Calculated properties

When InSn [C2/m, monoclinic] is calculated with optB88-vdW (remark: doubtful: it includes the strain energy of another functional's geometry), the energy of formation is 0.12 eV per atom.
We ran HSE06@PBE on TeO₂ [P4₃2₁2, tetragonal] and found that its calculated widest gap near the Fermi level is 3.906 eV and its calculated gap between filled and empty levels is 3.906 eV. Measurements on it find an optical gap of 3.75 eV (α).
When a neutral native Sn interstitial in GeSi₃C₃Sn [P3m1, trigonal] (32-atom cell, from the pure elements) is calculated with vdW-DF (remark: doubtful: it includes the strain energy of another functional's geometry), the defect formation energy is 5.55 eV.
We ran GGA-PBE on Sn substituting for Al (site 3 of 3) in ZrAl3 [C2/m] (1 in 24) and found that its density of states within about 0.4 eV of the Fermi level is 0.281 states/eV per atom.
When a film, in (111) orientation, of LiZn (about 11 Å thick, with Cd for the outermost Li) is calculated with LDA (VWN), the density of states within about 0.2 eV of the Fermi level is 0.375 states/eV per atom.
When the bronze-phase TiO₂ (110) surface (10.6 Å film) is calculated with LDA, the calculated band gap is 2.81 eV. In the lab, TiO2 (TiO2 (B), C2/m) shows a band gap of 3.0 eV (n-type).
When the CoCuAl (110) surface [F4̄3m, cubic] (5.8 Å film) is calculated with GGA-PBEsol (remark: doubtful), the work function is 4.58 eV.
When Sc₃Cu₂AuSi₃ [Amm2, orthorhombic] is calculated with GGA-PBE, the volume is 16.3 Å³ per atom.